DFT results

When MoVCr2O6 (space group R3) is calculated with r2SCAN, the mean local plus induced spin moment per V atom is 1.96 Bohr magnetons and the mean local plus induced spin moment per Mo atom is 2.53 Bohr magnetons.
We ran r2SCAN on In5YLa6 (space group Cmmm) and found that its mean local plus induced spin moment per Y atom is 1.6 Bohr magnetons.
When CoSb2F8 (space group C2/m) is calculated with r²SCAN+U+rVV10, the mean local plus induced spin moment per Co atom is 3 Bohr magnetons.
When MnSO4F (space group C2/c) is calculated with r²SCAN+U, the mean local plus induced spin moment per Mn atom is 4 Bohr magnetons.
When Ni2ZnO4 (space group I41/amd) is calculated with r²SCAN+U, the mean local plus induced spin moment per Ni atom is 1 Bohr magnetons.
When ScFeRbF6 (space group C2) is calculated with r²SCAN+U, the mean local plus induced spin moment per Fe atom is 4 Bohr magnetons.
When FeK2S2F (space group P-3m1) is calculated with r2SCAN, the mean local plus induced spin moment per Fe atom is 4.72 Bohr magnetons.
When FeSrP2O7 (space group P21/c) is calculated with r²SCAN+U, the mean local plus induced spin moment per Fe atom is 4 Bohr magnetons.
We ran r2SCAN on RhBaF6 (space group R-3) and found that its mean local plus induced spin moment per Rh atom is 1 Bohr magnetons.
When GaIrV2 (space group Immm) is calculated with r2SCAN (remark: With all its spins parallel, the crystal lies 22 meV per spin above this order in r2SCAN, which is far less than in the model. So its spins don't follow the model, and none of these values can be relied on), the mean local plus induced spin moment per V atom is 1.05 Bohr magnetons.
When RuAlSr2O6 (space group Fm-3m) is calculated with r2SCAN, the mean local plus induced spin moment per Ru atom is 2.83 Bohr magnetons.
We ran r2SCAN on GdCd4O(BO3)3 (space group Cm) and found that its mean local plus induced spin moment per Gd atom is 7 Bohr magnetons.